First-principles data

La<sub>8</sub>RuSn<sub>2</sub> in No. 12 by r2SCAN → 5d-projected local density of states at the Fermi level per eV per lanthanum atom 1.03, 4f-projected local density of states at the Fermi level per eV per lanthanum atom 0.13, 4d-projected local density of states at the Fermi level per eV per ruthenium atom 0.55, 5s-projected local density of states at the Fermi level per eV per tin atom 0.026, 5p-projected local density of states at the Fermi level per eV per tin atom 0.14
ScCmSe3 in Cmcm by r2SCAN → d<sub>NN</sub>(Sc–Se) 2.64 Å, minimum Cm–Se interatomic distance 2.88 Å
BaV<sub>2</sub>O<sub>5</sub> in No. 59 by r2SCAN+U → d<sub>NN</sub>(V–O) 1.65 Å, d<sub>NN</sub>(Ba–O) 2.65 Å
BiSc<sub>2</sub>TaO<sub>8</sub> in No. 65 by r2SCAN → shear modulus of elasticity 89.3 GPa, modulus of elasticity in tension 231 GPa, ν 0.29, D<sub>calc</sub> 6.80 g/cc, modulus of hydrostatic compression 182 GPa, universal anisotropy index (5G_V/G<sub>R</sub> + K<sub>V</sub>/K<sub>R</sub> − 6) 1.7